Computed values

r2SCAN gives the Ta_Hf-Zr_Hf associate in monoclinic HfO₂ (q = +1) (remark: such values missed their lab check) a defect-induced change in the 1s binding energy of one oxygen atom 2.9 Å from the center of the defect (initial-state model, relative to the perfect crystal) of 0.42 eV, a defect-induced change in the 1s binding energy of one oxygen atom 3.0 Å from the center of the defect (initial-state model, relative to the perfect crystal) of 0.20 eV, a defect-induced change in the 1s binding energy of one oxygen atom 3.1 Å from the center of the defect (initial-state model, relative to the perfect crystal) of 0.79 eV, an O 1s core-electron binding energy shift ΔCEBE referenced to defect-free bulk (initial-state model, mean of 2 atoms at a distance of 3.8 Å from the defect centre) of 0.51 eV, a defect-induced change in the 1s binding energy of one oxygen atom 3.9 Å from the center of the defect (initial-state model, relative to the perfect crystal) of 0.24 eV and a defect-induced change in the 1s binding energy of one oxygen atom 4.0 Å from the center of the defect (initial-state model, relative to the perfect crystal) of 0.17 eV.

r2SCAN gives the Cl_O-S_O associate in monoclinic Ga₂O₃ (+1 charge state, on the oxygen site with 3 gallium neighbors between 1.84 and 1.94 Å) (remark: such values missed their lab check) a defect-induced change in the 1s binding energy of one oxygen atom 3.8 Å from the center of the defect (initial-state model, relative to the perfect crystal) of 0.34 eV, an O 1s core-electron binding energy shift ΔCEBE referenced to defect-free bulk (initial-state model, mean of 2 atoms at a distance of 3.9 Å from the defect centre) of 0.14 eV, a defect-induced change in the 1s binding energy of one oxygen atom 4.0 Å from the center of the defect (initial-state model, relative to the perfect crystal) of 0.13 eV and a defect-induced change in the 1s binding energy of one oxygen atom 4.1 Å from the center of the defect (initial-state model, relative to the perfect crystal) of 0.55 eV.

r2SCAN gives the C_O-Y_Zr associate in m-ZrO₂ (+3 charge state, on the oxygen site with 3 zirconium neighbors between 2.05 and 2.16 Å) (remark: such values missed their lab check) a defect-induced change in the 1s binding energy of one oxygen atom 4.3 Å from the center of the defect (initial-state model, relative to the perfect crystal) of 0.79 eV, a defect-induced change in the 1s binding energy of one oxygen atom 4.4 Å from the center of the defect (initial-state model, relative to the perfect crystal) of 0.76 eV and a defect-induced change in the 1s binding energy of one oxygen atom 5.5 Å from the center of the defect (initial-state model, relative to the perfect crystal) of 0.77 eV.

r2SCAN predicts that the Ga_Hf-Sr_Hf associate in ordered Hf₀.₅Zr₀.₅O₂ in Pc, monoclinic (polar orthorhombic phase, alternating Hf/Zr (001) layers, charge state -3) (remark: such values missed their lab check) has a defect-induced change in the 1s binding energy of one oxygen atom 3.0 Å from the center of the defect (initial-state model, relative to the perfect crystal) of -0.61 eV, a defect-induced change in the 1s binding energy of one oxygen atom 3.4 Å from the center of the defect (initial-state model, relative to the perfect crystal) of -0.81 eV, a defect-induced change in the 1s binding energy of one oxygen atom 3.5 Å from the center of the defect (initial-state model, relative to the perfect crystal) of -1.17 eV, a defect-induced change in the 1s binding energy of one oxygen atom 3.6 Å from the center of the defect (initial-state model, relative to the perfect crystal) of -0.15 eV, a defect-induced change in the 1s binding energy of one oxygen atom 3.8 Å from the center of the defect (initial-state model, relative to the perfect crystal) of -0.27 eV and a defect-induced change in the 1s binding energy of one oxygen atom 4.0 Å from the center of the defect (initial-state model, relative to the perfect crystal) of -0.58 eV.

r2SCAN gives the Hf_Al-Mg_Al associate in rhombohedral LaAlO₃ (q = 0) (remark: such values missed their lab check) a defect-induced change in the 1s binding energy of one oxygen atom 0.4 Å from the center of the defect (initial-state model, relative to the perfect crystal) of 0.06 eV, an initial-state O 1s core-level binding energy shift relative to the pristine crystal, averaged over 2 atoms at 2.6 Å from the defect center (lower value of 2 inequivalent site types at that distance) of -0.33 eV, an oxygen 1s initial-state chemical shift in binding energy, referenced to the perfect lattice and averaged over the 2 atoms in the higher-valued of 2 distinct sets lying 2.6 Å from the centre of the defect of 0.41 eV, an O 1s core-electron binding energy shift ΔCEBE referenced to defect-free bulk (initial-state model, mean of 2 atoms at a distance of 2.9 Å from the defect centre) of -0.42 eV, an O 1s core-electron binding energy shift ΔCEBE referenced to defect-free bulk (initial-state model, mean of 2 atoms at a distance of 3.0 Å from the defect centre) of 0.37 eV and an initial-state O 1s core-level binding-energy shift relative to the perfect crystal (single atom 3.9 Å from the defect center, lower value of the 2 inequivalent sites at that distance) of -0.34 eV.

r2SCAN predicts that N on O's site next to Si on La's site in hexagonal La2O3 in P-3m1 (charge +2, on the O site with 4 La at 2.37 to 2.45 Å) (remark: such values missed their lab check) has a defect-induced change in the 1s binding energy of one oxygen atom 3.6 Å from the center of the defect (initial-state model, relative to the perfect crystal) of 0.24 eV, a defect-induced change in the 1s binding energy of one oxygen atom 3.7 Å from the center of the defect (initial-state model, relative to the perfect crystal) of 0.20 eV and a defect-induced change in the 1s binding energy of one oxygen atom 4.3 Å from the center of the defect (initial-state model, relative to the perfect crystal) of -0.20 eV.

r2SCAN predicts that Bi on Ti's site in anatase TiO2 in I41/amd (charge -1) (remark: such values missed their lab check) has an O 1s core-electron binding energy shift ΔCEBE referenced to defect-free bulk (initial-state model, mean of 4 atoms at a distance of 2.2 Å from the defect centre) of -0.15 eV, an O 1s core-electron binding energy shift ΔCEBE referenced to defect-free bulk (initial-state model, mean of 2 atoms at a distance of 2.3 Å from the defect centre) of -0.28 eV, a defect-induced change in the 1s binding energy of one oxygen atom 3.9 Å from the center of the defect (initial-state model, relative to the perfect crystal) of -0.05 eV and an O 1s core-electron binding energy shift ΔCEBE referenced to defect-free bulk (initial-state model, mean of 2 atoms at a distance of 4.4 Å from the defect centre) of -0.30 eV.

r2SCAN gives the La_Sr-V_O associate in tetragonal SrTiO₃ in I4/mcm, tetragonal (+3 charge state, O site with O–Ti 1.96 Å ×2 and O–Sr 2.67–2.85 Å ×4) (remark: such values missed their lab check) an O 1s core-electron binding energy shift ΔCEBE referenced to defect-free bulk (initial-state model, mean of 2 atoms at a distance of 4.1 Å from the defect centre) of 0.76 eV, a defect-induced change in the 1s binding energy of one oxygen atom 4.8 Å from the center of the defect (initial-state model, relative to the perfect crystal) of 0.22 eV and a defect-induced change in the 1s binding energy of one oxygen atom 6.3 Å from the center of the defect (initial-state model, relative to the perfect crystal) of 0.20 eV.